{"compound": "TaS2", "space_group": "R-3m, #166", "system": "2D form, 2 layers thick", "method": "PBE+D3(BJ)", "density of states within about 0.2 eV of the Fermi energy [states/eV per atom]": 0.481}
{"compound": "TaNbCN", "space_group": "Pmm2", "system": "(100) surface, 7.8 Å film", "method": "DFT-r2SCAN", "density of states within about 0.2 eV of the Fermi energy [states/eV per atom]": 0.451}
{"compound": "NiCuSb2", "space_group": "P-3m1, #164", "method": "DFT-r2SCAN", "density of states within about 0.2 eV of the Fermi energy [states/eV per atom]": 0.357, "mean Fermi velocity ⟨vF⟩ [10⁵ m/s]": 7.716}
{"compound": "TiVS2", "space_group": "Pmc21", "system": "(010) surface, 17.4 Å film", "method": "DFT-PBEsol", "density of states within about 0.2 eV of the Fermi energy [states/eV per atom]": 0.655}
{"compound": "AuCuSn2", "system": "thin (10-10)-oriented layer, roughly 7 Å in thickness, outermost Sn sites occupied by In", "method": "DFT-r2SCAN", "remark": "doubtful", "density of states within about 0.2 eV of the Fermi energy [states/eV per atom]": 0.425}
{"compound": "LiHg3", "space_group": "P63/mmc, #194", "method": "LDA (VWN)", "density of states within about 0.2 eV of the Fermi energy [states/eV per atom]": 0.294}
{"compound": "HfZrSe2Te2", "space_group": "P2/m, #10", "system": "2D form, 2 layers thick", "method": "DFT (LDA)", "density of states within about 0.2 eV of the Fermi energy [states/eV per atom]": 0.148}
{"compound": "Cr3TaCN3", "space_group": "P3m1, #156", "method": "DFT-r2SCAN", "density of states within about 0.2 eV of the Fermi energy [states/eV per atom]": 0.395}